Q: What does r²SCAN give for a Ga atom (bonded to 4 O; 3.47 Å from the defect) at an O vacancy (charge +2; the missing O was bonded to 1 In and 3 Zn; nearest metals Zn at 2.0 Å, Zn at 2.1 Å, In at 2.3 Å, Zn at 2.6 Å and In at 3.2 Å) in amorphous-phase InGaZnO4 (remark: such values missed their lab check; a learned potential made the glass)?
A: The C_Q(⁷¹Ga) is 13.7 MHz and the quadrupole asymmetry parameter η is 0.50.